Simulation summary

At the r2SCAN meta-GGA level, interstitial C near the nitrided SiO2/4H-SiC(11-20) interface (2.3 Å into the 4H-SiC from interface 2, bonded to 1 C + 1 N + 1 Si at charge +2, bonded to 4 Si at charge -1, Fermi level at the VBM of 4H-SiC, against graphite) (remark: one site in one model; the defect moves or rebonds away from this site; its depth differs with its charge; not checked against measurements) shows a formation energy (charge -1) of 6.82 eV.
According to optB88-vdW//rev-vdW-DF2, Ni(CH2CHCH2) adsorbed on Al-terminated NiAl(100) (remark: the same calculation in rev-vdW-DF2 missed its lab check) has a formation energy (against Ni(s), CH4(g) and H2(g)) of 1.14 eV.
According to r2SCAN+rVV10//rev-vdW-DF2, cyclo[CCHCH2CHCHCHCHCH] adsorbate on the Al/Cu-terminated (101) surface of the θ phase of CuAl2 (remark: the same calculation in rev-vdW-DF2 missed its lab check) has a formation energy (against CH4(g) and H2(g)) of 9.87 eV.
At the RPBE//rev-vdW-DF2 level, CF3C(O)O on O-precovered Ir(111) (5.8 O/nm²) (supercell area of 1.03 nm²) (remark: the same calculation in rev-vdW-DF2 missed its lab check on clean surfaces) shows a formation energy (against H2O(g), CH4(g), HF(g) and H2(g)) of 5.35 eV and a change in adsorption energy from the clean surface (positive if weaker) of 0.10 eV.
At the optB88-vdW//rev-vdW-DF2 level, cyclo[C(CHCH)CHCHCHCH]* on Rh(100) (remark: the same calculation in rev-vdW-DF2 missed its lab check) shows a formation energy (against CH4(g) and H2(g)) of 5.13 eV.
At the RPBE//rev-vdW-DF2 level, SiH3SiH2 adsorbed on Ru/Si-terminated CsCl-type RuSi(110) precovered with 6.2 CO per nm² (supercell area of 0.97 nm²) (remark: the same calculation in rev-vdW-DF2 missed its lab check on clean surfaces) shows a formation energy (against SiH4(g) and H2(g)) of 0.01 eV.
According to HSE06 hybrid DFT, O interstitial near the Si(001) interface with HfO2 (0.9 Å into the Si from interface 2, the lower (001) face of Si against HfO2, bonded to 2 Si at charge 0, bonded to 2 Si at charge -2, Fermi level at the VBM of Si, against O2 molecules) (remark: one site in one model; its rebonding leaves an atom further out short of a bond; not checked against measurements) has a formation energy (charge -1) of 0.04 eV.
According to HISS, aluminum on the silicon site near the interface of SiO2 on polar-face Al0.25Ga0.75N (3.8 Å into the amorphous SiO2 from interface 2, the N face, (000-1), of Al0.25Ga0.75N against SiO2, at a site bonded to 4 O, Fermi level at the VBM of Al0.25Ga0.75N, against fcc Al and Si) (remark: one site in one model; a hybrid's energy for a metal is a doubtful reference; not checked against measurements) has a formation energy (charge 0) of 2.79 eV and a formation energy (charge -1) of 3.42 eV.
At the r2SCAN meta-GGA level, interstitial O near the interface of Al2O3 on Ge(001) (0.6 Å into the Ge from interface 2, the lower (001) face of Ge against Al2O3, bonded to 2 Ge at charge 0, bonded to 1 Al + 2 Ge at charge -2, Fermi level at the VBM of Ge, against O2 molecules) (remark: one site in one model; not converged with the cell's size; not checked against measurements) shows a formation energy (charge 0) of -2.39 eV.
At the r2SCAN meta-GGA level, O interstitial in amorphous In-Zn-O (In:Zn = 1:3) (at a site where it sits at charge 0 as a peroxide ion, one O bonded to Zn at 1.98 and 2.00 Å, the other O to Zn at 1.99 Å and In at 2.14 Å, EF at the CBM, referenced to ½O2) (remark: a learned potential made the glass; not checked against measurements, and a related check on crystals missed; a single hole may be bound too weakly; one site in one model; includes a lasting rearrangement of the glass) shows a formation energy (charge -1) of 0.45 eV.
According to RPBE//rev-vdW-DF2, CH3C(CH2)NC(CH2)NC(CH3)CH3 adsorbed on Al/Cu-terminated η2-CuAl (001) (b < c < a axis convention) (remark: the same calculation in rev-vdW-DF2 missed its lab check) has a formation energy (against CH4(g), NH3(g) and H2(g)) of 9.87 eV.
According to RPBE//rev-vdW-DF2, Al(CH3CH(CH2)CH3)Cp adsorbed on Al/Ru-terminated RuAl(110) (remark: the same calculation in rev-vdW-DF2 missed its lab check; an adsorbate's ring lies on the surface, and has nearly left its metal; some starts fell apart, so it may be short-lived) has a formation energy (against Al(s), CH4(g) and H2(g)) of 8.51 eV.
At the optB88-vdW//rev-vdW-DF2 level, Ti(CH3) adsorbed on Si/Ti-terminated C54-TiSi2(131) (axes a < b < c) (remark: the same calculation in rev-vdW-DF2 missed its lab check) shows a formation energy (against Ti(s), CH4(g) and H2(g)) of -0.06 eV.
At the HISS level, an O monovacancy near the interface of HfO2-capped, In-terminated InP(001) (2.1 Å into the amorphous HfO2 from interface 1, the upper cation-terminated (001) face of InP against HfO2, at a site bonded to 3 Hf, Fermi level at the VBM of InP, against O2 molecules) (remark: one site in one model; not checked against measurements) shows a formation energy (charge +1) of 3.50 eV.
At the HISS level, chlorine interstitial (Cl_i) in a-In-Ga-Zn-O with In:Ga:Zn = 1:1:2 (relative to ½Cl2 with EF at the conduction band minimum, for a site whose q = -1 configuration is chloride, Cl bridging two Zn atoms at 2.34 and 2.38 Å) (remark: a learned potential made the glass; not checked against measurements; one site in one model) shows a formation energy (charge -1) of -2.11 eV.
According to rev-vdW-DF2, cyclo[C(O)CH2CH2CHCHCH2CH2CH] adsorbed on Pt(111) (remark: this method missed its lab check) has a formation energy (against H2O(g), CH4(g) and H2(g)) of 6.88 eV.
According to r2SCAN meta-GGA, a near-interfacial V_Si center in a Si3N4-on-Si(001) stack (in Si, 9.3 Å from interface 1, site coordinated by 4 Si, EF at the Si VBM, chemical potential referenced to Si) (remark: one site in one model; a nearby site is lower; a lower state of another sort isn't counted; not checked against measurements) has a formation energy (charge 0) of 3.94 eV.
According to r2SCAN meta-GGA, Ga interstitial near the interface of noncrystalline SiO2 on noncrystalline InGaZnO4 (model 2) (2.3 Å into the amorphous SiO2 from interface 2, bonded to 4 O at charge +3, bonded to 1 O at charge +1, Fermi level at the VBM of amorphous InGaZnO4, against α-Ga) (remark: one site in one model; its depth differs with its charge; not checked against measurements) has a formation energy (charge +2) of -2.51 eV.
According to HISS, interstitial Li near the interface of amorphous HfO2 on amorphous In3GaZn2O8 (0.3 Å into the amorphous In3GaZn2O8 from interface 2, bonded to 4 O + 1 Zn at charge +1, Fermi level at the VBM of amorphous In3GaZn2O8, against bcc Li) (remark: one site in one model; a hybrid's energy for a metal is a doubtful reference; not checked against measurements) has a formation energy (charge +1) of -4.92 eV.
At the RPBE//rev-vdW-DF2 level, H/Al3Ti(110) (adatom, Al-terminated surface, preadsorbed Cl at 10.0 nm⁻²) (supercell area of 1.4 nm²) (remark: the same calculation in rev-vdW-DF2 missed its lab check on clean surfaces; the surface itself rearranges; an adsorbed state may be short-lived; the layer has a lower arrangement that the search missed; may include a further rebuilding of the surface) shows a formation energy (against H2(g)) of -0.25 eV and a change in adsorption energy from the clean surface (positive if weaker) of -0.26 eV.
According to HISS, H interstitial near the Ge(001) interface with HfO2 (1.2 Å into the Ge from interface 2, the lower (001) face of Ge against HfO2, bonded to 1 O at charge +1, bonded to 1 O at charge -1, Fermi level at the VBM of Ge, against H2 molecules) (remark: one site in one model; its depth differs with its charge; not checked against measurements) has a formation energy (charge +1) of -0.39 eV.
At the HISS level, H interstitial near the Ge(001) interface with GeO2 (interface 1, depth 0.3 Å (a-GeO2), coordinated by 1 O at charge +1 and by 1 Ge at charge -1, EF = Ge VBM, H2 reference molecules) (remark: one site in one model; not checked against measurements) shows a formation energy (charge +1) of -0.01 eV.
At the HSE06 hybrid DFT level, O interstitial near the amorphous Al2O3/amorphous InGaZn4O7 interface (located 5.7 Å from interface 1 within a-InGaZn4O7, at q = +1 bonded to 1 Ga + 2 Zn, at q = -2 bonded to 3 Ga, EF at the amorphous InGaZn4O7 VBM, vs molecular O2) (remark: one site in one model; includes a wider rearrangement of the stack; the defect moves or rebonds away from this site; not converged with the cell's size; its depth differs with its charge; not checked against measurements) shows a formation energy (charge -2) of 4.26 eV.
At the r2SCAN meta-GGA level, an O vacancy near the interface of HfO2/SiO2 on Si(001) (model 2) (2.8 Å into the amorphous SiO2 from interface 3, the second interface of SiO2 with HfO2, at a site bonded to 2 Si, Fermi level at the VBM of Si, against O2 molecules) (remark: one site in one model; not checked against measurements) shows a formation energy (charge 0) of 5.64 eV.